Computed values

Formula; Symmetry; Case; Functional; Calculated Eg (direct) [eV]
Zn2Ag4Si2Se3S5; P1; uniaxially strained by +1.5% along [100]; evGW@r2SCAN; 2.826
Al5P2As2Sb; R3m; -; PBE0; 2.164
RuNbSb half-Heusler; -; -; HSE06 hybrid DFT; 2.348
intermetallic Nb2FePtSn2; I-42d; +3% (100) biaxial strain; DFT (PBEsol); 0.657
ordered Si0.5Ge0.5O2; I41md; -; HSE06 hybrid DFT; 5.290
Zn8S3Se5; R3m; -; HSEsol; 2.448
Hg3SbI3; Pm; -; r2SCAN meta-GGA; 0.572
LiCuS (lithium copper sulfide); P63/mmc; -; DFT-LDA; 0.999